1. CsNa2CuO2 (#139): DFT (PBEsol) calculated lowest direct band-gap energy E_dir 2.209 eV
2. AgF2 (#14), biaxially strained by +1% in the (001) plane: AM05 density of states within about 0.2 eV of the Fermi energy 0.445 states/eV per atom
3. HfTiAl2 (#123), strained +4.5% in shear between [001] and [110]: DFT (PBEsol) (remark: without LO-TO splitting) maximum zone-center phonon frequency (no LO-TO splitting) 324 1/cm
4. Hg6S5Te (#156): DFT (PBEsol) modulus of rigidity (Hill average) 14.24 GPa, Hill Young's modulus EH 39.33 GPa, elastic stiffness coefficient c11 75.58 GPa, elastic stiffness coefficient c12 48.23 GPa, elastic stiffness coefficient c13 40.29 GPa, elastic stiffness coefficient c33 88.23 GPa
5. Pd3Ge2 (#164): DFT (PBEsol) (remark: without LO-TO splitting) maximum zone-center phonon frequency (no LO-TO splitting) 207 1/cm
6. Sc4Au6CuAg (#107): DFT (r2SCAN) cell volume per atom 18.0 Å3/atom
7. HfTi3Ru2Pt2Sb4 (C2): DFT (r2SCAN) me* 0.73 m0
8. Ca2CdSeO6 (#148): DFT (PBEsol) bulk elastic modulus 126 GPa
9. layered LiRhO2 (R-3m): PET-MAD-S 1.6+D3(BJ) (machine-learned potential) cell volume per atom 9.2 Å3/atom
10. NbVN2 (Imm2), -1.2% uniaxial strain along [001]: DFT (PBEsol) (remark: doubtful) electron-phonon coupling constant λ 0.088, electron mean free path (EMFP) at 300 K 22.79 nm
11. MgBeSi2P4 (#82): MS1 formation enthalpy -0.44 eV/atom
12. Mg2Y3Sn (#164): DFT (PBEsol) elastic stiffness coefficient c33 121.4 GPa, elastic stiffness coefficient c44 25.32 GPa, intraband plasma frequency ωp (isotropic average) 2.489 eV, in-plane Drude plasma frequency 2.185 eV, Drude ħω_p (c-axis component) 3.006 eV, product of resistivity and electron mean free path, averaged over directions 25.95 10⁻¹⁶ Ω m²
13. BiInO2S (#99): DFT (r2SCAN) (remark: without LO-TO splitting) maximum zone-center phonon frequency (no LO-TO splitting) 531 1/cm
14. Al4NPAs2 (#38): DFT (r2SCAN) lowest q = 0 optical phonon frequency ν_opt (minus sign if imaginary) 88.39 1/cm
15. LaHTeS (Pm): hybrid DFT (HSE06) cell volume per atom 26.6 Å3/atom
16. SrPdF6 (#225), biaxially strained by +3% in the (001) plane: HSEsol lowest q = 0 optical phonon frequency ν_opt (minus sign if imaginary) 34.19 1/cm